Formula  Case  Method  Remark  Quadrupole coupling C_Q of ⁶⁷Zn [MHz]
amorphous InZnO_x (In/Zn = 5/1)  Zn atom (bonded to 4 O at 1.97 to 2.11 Å), defect-free, quenched sample 5  r2SCAN with semicore states  such values missed their lab check; a learned potential made the glass  24.7